Computed values

Crystal  Space group  Functional  Result
Cs2Ag3HfF12  R-3m  DFT-r2SCAN  density 4.78 g/cm³; energy relative to competing phases 38 meV per atom; cohesive energy 3.98 eV atom⁻¹
KNaCr2F6  P21  DFT-PBE  largest local moment 3.03 μB; μ_0M_s 0.63 T; ferromagnetic stabilization energy relative to the lowest competing magnetic order 2 meV per magnetic atom
FeNiB  P4/mbm  DFT-r2SCAN  shear modulus 100 GPa; Young modulus 264 GPa
Ga$_{2}$HfCl$_{6}$  Fm$\bar{3}$m  r2SCAN+rVV10  density 3.81 g/cm³; cohesive energy 3.84 eV atom⁻¹